compound & symmetry & case & functional & remark & result \\
\hline
ordered Lu$_{2}$Sn$_{0.5}$Si$_{0.5}$S & #119 & cell parameters taken from Y$_{4}$SnSiS$_{2}$ & rev-vdW-DF2+U & - & calculated band gap 0.00 eV \\
NpPd$_{2}$Si$_{2}$ & #139 & - & HSE06 & not the ground state & DOS within ~0.2 eV of E$_{F}$ 0.454 states/eV per atom; spin polarization near E$_{F}$ -8.25 %; highest spin moment of any atom 3.847 Bohr magnetons \\
ordered In$_{2}$S$_{2}$Se$_{0.5}$Te$_{0.5}$ & #12 & - & LDA & - & ΔH$_{f}$ -0.24 eV per atom \\
Fe$_{2}$Co$_{3}$Ge & #164 & - & MS1 & - & total magnetic moment per atom 1.80 μ_B/atom \\